| Compound | System | Theory | Remark | Quadrupole coupling C_Q of ¹¹⁵In [MHz] |
|---|---|---|---|---|
| amorphous InGaO_x (In/Ga = 2/1) | In atom (bonded to 5 O; 3.55 Å from the defect) at an O vacancy holding one H (charge +1; as H on metal; the missing O was bonded to 2 In and 1 Ga; nearest metals In at 1.9 Å, Ga at 2.0 Å, In at 2.5 Å, In at 3.4 Å and In at 3.4 Å) | HSE06 on r2SCAN geometries | such values missed their lab check, which had only other elements; a learned potential made the glass | 353 |